orthorhombic LuFeO3 by HSE06 → computed bandgap energy 2.18 eV [observed: optical gap = 2.06 eV (orthorhombic perovskite, powder, direct-transition Tauc fit, UV-vis absorbance)]
SrRuGa (P4/nmm), (101) surface, 7.5 Å film by HSE06 → computed bandgap energy 0.00 eV